First-principles data

- cubic Ir-Be-Al compound Ir₂BeAl (#225): r²SCAN heat of formation -0.82 eV atom⁻¹
- HeSc32N32 (P-43m), no spin: r²SCAN V/N 11.3 A^3/atom
- delafossite CuAlO2 (R-3m): HSE theoretical minimum direct band gap 3.98 eV
- cubic copper germanide (Cu₇Ge) (#225), chlorine in an interstitial position (Clᵢ): r²SCAN (remark: sensitive to the k-mesh) binding energy E_b of one inserted Cl atom -3.47 eV
- monoclinic sodium gallium arsenide (Na₆GaAs₃) (#14), (010) facet: r2SCAN+rVV10 surface energy 0.46 J m⁻²
- tetragonal gold mercury iodide (AuHg₄I₂) (#139): r2SCAN+rVV10 bulk modulus 33 GPa
- orthorhombic cesium lanthanum magnesium telluride (CsLaMgTe₃) (#63), (041) facet: r2SCAN+rVV10 surface energy 0.37 J m⁻²
- tetragonal yttrium hafnium nitride (YHf₄N₅) (#87), (001) facet: r²SCAN E_ad of O using r²SCAN -1.803 eV
- Ca2RuGe2 (C2/m): r²SCAN modulus of rigidity (G) 41 GPa, Young's modulus of elasticity 101 GPa
- monoclinic rhodium diarsenide (RhAs₂) (#14), neutral arsenic vacancy (V_As): r2SCAN+rVV10 formation energy of a vacancy of the most electronegative species 3.25 eV, vacancy-induced Δμ_tot 0.00 μB
- tetragonal zircon BiVO4 (I41/amd): r2SCANh theoretical minimum direct band gap 3.60 eV, density ρ 6.31 g/cm3, decomposition energy ΔE_d (compound minus competing phases) -61 meV/atom; vs experiment: density = 6.25 g/cm³ (dreyerite, X-ray)
- monoclinic scandium vanadium telluride (Sc₂VTe₄) (#8): r²SCAN modulus of rigidity (G) 30 GPa, Young's modulus of elasticity 74 GPa
- sulvanite (VCu₃S₄): r²SCAN density ρ 3.95 g/cm3, decomposition energy ΔE_d (compound minus competing phases) -122 meV/atom, cohesion energy 4.24 eV atom⁻¹; vs experiment: density = 3.86 g/cm³ (sulvanite)
- trigonal SnCs₂Sb₂S₆ (0001) (#147): r²SCAN surface energy 0.13 J m⁻²
- hexagonal iron tantalum sulfide (FeTa₃S₆) (#182), (0001) facet: r²SCAN r2SCAN energy change on adsorption of NH₃ without dissociation -1.43 eV
- spinel CdIn2O4 (Fd-3m): G0W0@r2SCAN (with r2SCAN's spin-orbit coupling added) theoretical difference between the direct and fundamental band gaps (G0W0+SOC) 0.08 eV
- cubic Ni-Ga compound Ni₃Ga₇ (#229), compare: structure: RPBE against the same structure relaxed again ΔE (RPBE) relative to the lower-lying structure in the trial report -3 meV/atom
- monoclinic VSCl (#12): r2SCAN+D4 sliding barrier ΔE_slide 1.28 meV/Å^2
- orthorhombic W-Ru-Al compound WRu₆Al₅ (#65): r²SCAN net spin moment 0.00 μB/atom
- orthorhombic titanium niobium silicide (Ti₂NbSi) (#63): GGA-PBEsol bulk modulus 159 GPa
- monoclinic hafnium zirconium nitride (HfZr₅N₃) (#12): r²SCAN heat of formation -1.37 eV atom⁻¹
- hexagonal Ru-Ir compound Ru₃Ir (0001) (#194), sites: 1: RPA, on RPBE's structures E_ads^RPA(H₂O) -0.50 eV, E_ads^RPA(NH₃) -1.00 eV, E_ads(H₂O) − E_ads(NH₃) (RPA) 0.51 eV
- monoclinic strontium zirconium oxide (Sr₄Zr₄O₁₁) (#6), beryllium in an interstitial position (Beᵢ): r²SCAN binding energy E_b of one inserted Be atom -2.77 eV, ΔV on adding one Be atom 6.3 Å3, change in total magnetic moment of the cell on adding one Be atom 0.00 μB
- rhombohedral manganese tungsten oxide (Mn₃WO₆) (#148), (112̄0) facet: r²SCAN ΔE_H* (anion site) 0.18 eV
- monoclinic lanthanum iron gallium oxide (La₂FeGaO₆) (#14): r²SCAN heat of formation -2.86 eV atom⁻¹
- rhombohedral Ac₂Ge₂Te (#166): r2SCAN+rVV10 heat of formation -1.21 eV atom⁻¹
- orthorhombic copper iridium oxide (CuIrO₄) (#65), (130) facet: r²SCAN work function Φ 6.77 eV
- orthorhombic Fe-Ga compound Fe₅Ga (#65): r²SCAN net spin moment 2.19 μB/atom
- trigonal Ni-In compound Ni₂In₃ (112̄0) (#164), NM calculation: r²SCAN surface energy 1.08 J m⁻²
- Ba4SrZr5O15 (R-3m), (01-15) surface: r²SCAN surface energy 1.16 J m⁻²
- tetragonal lanthanum bismuth nitride (La₂BiN) (#129): r²SCAN surface energy for the energetically favored orientation and termination 0.32 J m⁻², electron work function for the energetically most favorable surface orientation and termination 3.58 eV
- rock-salt strontium monotelluride (100) (#225): RPBE RPBE ΔE_ads(*H) 1.76 eV